Calculated properties

| crystal | space group | system | method | result |
|---|---|---|---|---|
| tetragonal Ag2ZrHf (110) | P4mm, no. 99 | 9.7 Å film | hybrid DFT (HSE06) | density of states within about 0.2 eV of the Fermi energy 0.490 states/eV per atom |
| trigonal Co3Ru (10-10) | P-3m1, no. 164 | 11.1 Å film | DFT-PBEsol | density of states within about 0.2 eV of the Fermi energy 1.044 states/eV per atom; spin polarization P close to the Fermi level -36.55 %; largest on-site spin moment 1.846 μB |
| TaHf2Si2 | - | (100) slab, about 14 Å thick (on the ordered crystal's own axes), with Nb for the outermost Hf | rev-vdW-DF2 | density of states within about 0.2 eV of the Fermi energy 0.745 states/eV per atom |
| rhombohedral YLaPS | R3m, no. 160 | - | HSEsol+SOC | density of states within about 0.2 eV of the Fermi energy 0.291 states/eV per atom; average Fermi velocity 8.078 10⁵ m/s |